First-principles data

compound, space group, system, functional, remark, result
Sr3Ga3Al2, P21/m, "neutral Sr interstitial, 32-atom cell", rMS-RPBEl, -, density of states within about 0.4 eV of the Fermi level 0.348 states/eV per atom
AsGa3Pt4Sr2, C222, -, r2SCAN+rVV10, "doubtful: the cells may differ in a second way, such as a distortion that only some of them made, so their differences needn't come from the stated change", density of states within about 0.4 eV of the Fermi level 0.365 states/eV per atom
Au2Sn3, R-3c, -, DFT-r2SCAN, -, density of states within about 0.4 eV of the Fermi level 0.416 states/eV per atom
ZrFe10Si2, C2/m, "neutral Si vacancy, 26-atom cell", DFT-r2SCAN, -, density of states within about 0.4 eV of the Fermi level 0.596 states/eV per atom; spin polarisation near the Fermi level -28.44 %; net spin moment of the cell 47.93 μB; largest spin moment on one atom 2.877 μB
FeRhTaZn, F-43m, "substitutional tin impurity at the tantalum site (SnTa), 1 in every 8 substituted", DFT-r2SCAN, -, density of states within about 0.4 eV of the Fermi level 0.285 states/eV per atom
Fe7Ni, P4/mmm, "Ru substituting for Fe (site 2 of 3), 1 in 28", DFT-PBEsol, doubtful, density of states within about 0.4 eV of the Fermi level 1.342 states/eV per atom; spin polarisation near the Fermi level 7.68 %; net spin moment of the cell 26.91 μB; largest spin moment on one atom 1.882 μB
Al4As3N, C2, "neutral interstitial hydrogen (H_i), supercell of 48 atoms", DFT-PBEsol, -, density of states within about 0.4 eV of the Fermi level 0.151 states/eV per atom
Ta4AuSiC2, P-6m2, "Cu substituting for Au, 1 in 4", DFT-HSE06, -, density of states within about 0.4 eV of the Fermi level 0.335 states/eV per atom
FeRh3Sc4, I4/mmm, "neutral scandium antisite on the rhodium site (ScRh) (site 2 of 2), supercell of 32 atoms", r2SCAN+SOC, "doubtful: the average over energy may be far from the value at the Fermi level itself, and can even change the other way", density of states within about 0.4 eV of the Fermi level 0.404 states/eV per atom
NV2Zn, P63/mmc, "neutral nitrogen antisite on the zinc site (N_Zn), supercell of 32 atoms", DFT-r2SCAN, -, density of states within about 0.4 eV of the Fermi level 0.623 states/eV per atom
V2PtSi2, P4/mbm, "Cr substituting for V, 1 in 12", DFT-PBEsol, -, density of states within about 0.4 eV of the Fermi level 0.766 states/eV per atom; spin polarisation near the Fermi level 5.56 %; net spin moment of the cell 2.39 μB; largest spin moment on one atom 1.718 μB
Hf3NiPdSi3, Amm2, "neutral silicon antisite on the palladium site (SiPd), supercell of 48 atoms", HSE12, -, density of states within about 0.4 eV of the Fermi level 0.268 states/eV per atom
Co8Nb3Ti, P3m1, -, DFT-PBEsol, -, density of states within about 0.4 eV of the Fermi level 1.441 states/eV per atom; spin polarisation near the Fermi level -7.07 %; largest spin moment on one atom 0.668 μB
4Ha-Se2Ta, -, "substitutional iodine impurity at the selenium site (ISe) (site 1 of 4), 1 in every 24 substituted", rVV10, -, density of states within about 0.4 eV of the Fermi level 0.667 states/eV per atom
FeSi2, P4/mmm, "Os substituting for Fe, 1 in 8", TM, -, density of states within about 0.4 eV of the Fermi level 0.386 states/eV per atom
AlC2Ta3 MAX phase, -, -, HISS, -, density of states within about 0.4 eV of the Fermi level 0.114 states/eV per atom
NbO8Ti3, Cm, "substitutional nitrogen impurity at the oxygen site (NO) (site 3 of 8), 1 in every 24 substituted", DFT-r2SCAN, -, density of states within about 0.4 eV of the Fermi level 0.382 states/eV per atom
CeCo3B2, P6/mmm, "neutral Ce vacancy, 36-atom cell", DFT-PBEsol, -, density of states within about 0.4 eV of the Fermi level 0.762 states/eV per atom
Ba4Cd4Pd5Rh3, Cm, -, r2SCAN+D3(BJ), -, density of states within about 0.4 eV of the Fermi level 0.548 states/eV per atom
BaRu2O6, P-31m, "Cl substituting for O, 16.7% Cl", DFT (LDA), "doubtful: the average over energy may be far from the value at the Fermi level itself, and can even change the other way", density of states within about 0.4 eV of the Fermi level 0.588 states/eV per atom
AsPd2Sc5, Fmmm, "neutral vacant palladium site (VPd), supercell of 32 atoms", DFT-r2SCAN, -, density of states within about 0.4 eV of the Fermi level 0.888 states/eV per atom
InPd3, Pm-3m, "substitutional zinc impurity at the indium site (ZnIn), 1 in every 8 substituted", DFT-HSE06, -, density of states within about 0.4 eV of the Fermi level 0.550 states/eV per atom
Au10CaCu2, P-1, "neutral vacant copper site (VCu), supercell of 26 atoms", DFT (LDA), -, density of states within about 0.4 eV of the Fermi level 0.285 states/eV per atom
Zr3Zn3N, Fd-3m, "Au substituting for Zn (12-fold site), 1 in 12", HISS, -, density of states within about 0.4 eV of the Fermi level 0.489 states/eV per atom